Calculated properties

Ga2AlO4 (C2/m, no. 12) by DFT-HSE06 -> calculated direct gap E_g^dir 4.73 eV
HfNiGe (F-43m, no. 216) by DFT-HSE06 -> calculated direct gap E_g^dir 1.69 eV